DFT results

[DFT-r2SCAN] zinc-blende ZnS, phosphorus atom occupying a sulfur lattice site (PS), N↑ − N↓ equivalent to 1 μB at q = +2 and 0 μB at q = +1 (remark: one charge is never the lowest (negative U); the spin is unsure; one charge would lose its carrier to a band; from an extrapolated curve; such values missed their lab check): E_rel (q = +2, from the q = +1 geometry) = 0.39 eV, Huang-Rhys parameter for charge state +2, from the relaxed geometry of charge state +1 = 29
[rev-vdW-DF2] reaction Al(CH3)3* → Al(CH3)2* + CH3* on Al-terminated γ-TiAl(110) precovered with 17.5 Al per nm², simulation cell of 1.37 nm² in the surface plane (remark: this method puts whole depositions too far uphill; an adsorbed state may be short-lived): reaction energy with each species adsorbed separately = -0.08 eV
[r²SCAN+rVV10] F-Si(100) surface (2×1, 1 F on each dimer atom), etch step (*Si)2(*SiF)SiF + F(g) → (*Si)2SiF2 + *SiF• (F• breaking the Si-Si dimer bond; biaxially strained by -2%), periodic slab with a lateral area of 1.14 nm² (remark: its k-points omit Γ, so the gap may be too wide): pre-reaction highest occupied energy level of the slab with respect to vacuum = -6.60 eV, lowest unoccupied level of the slab relative to the vacuum level before reaction = -5.20 eV
[DFT-r2SCAN] zinc-blende indium monophosphide (F-43m, #216), oxygen atom occupying a phosphorus lattice site (OP), defect charge 0, local symmetry Td (remark: may depend on the cell's size and k-points): mean O–In distance (defect O to 4 In neighbours) = 2.319 angstrom, total magnetic moment (spin contribution) = 1 Bohr magnetons
[PBEsol ΔSCF on r²SCAN+rVV10 geometries] hydroxylated monoclinic HfO2(-111) slab carrying 2.3 terminal OH groups, 2.3 bridging OH groups and 2.3 H2O molecules per square nanometer of surface, F atom (bonded to Hf of the surface) of reacted NF3 (split into FNO (with O from the slab, with no bond to the surface) and 2 × F (on Hf)), coverage 0.76 × 10¹⁴ cm⁻² (remark: not checked against measurements; other products may be lower): ΔBE(F 1s) vs. F bonded to N in NF3(g) = -6.18 eV
[r²SCAN on HSE06 geometries] germanium-I, interstitial chromium atom (Cr_i), at the measured lattice, charge +1, spin 5/2, about Td symmetry, nucleus: Ge with 4 Ge at 2.45 Å, 4.71 Å from the atom with the most spin, mean of 12 alike (remark: the isotropic part lacks core polarization): a_iso(⁷³Ge) = -1.80 MHz, ⁷³Ge anisotropic hf coupling A_aniso (A∥ = A_iso + 2A_aniso) = -0.06 MHz
[RPBE//r²SCAN+rVV10] initially bare Rh(111), after adsorbing 5.4 F per nm², reaction F(g) → F(surface), 0.75 nm² cell (remark: r2SCAN+rVV10 missed its lab check; r2SCAN+rVV10's magnetism here may be an artefact): coverage-averaged reaction energy, 0 → this coverage = -3.15 eV
[DFT-r2SCAN] additional germanium atom in the amorphous Cu50Ta50 matrix, seeded in the largest open-volume sites and relaxed, site-averaged (remark: not checked against measurements; a learned potential made the glass): solution energy with bulk germanium as the reference state = -0.22 eV, dissolution energy at the saddle point of the lowest-barrier hop, relative to bulk Ge = 0.66 eV